Computed values

| crystal | symmetry | system | functional | work function Φ [eV] |
|---|---|---|---|---|
| YLa2Mg | No. 12 | (100) facet, 13.1 Å film | HISS | 3.0 |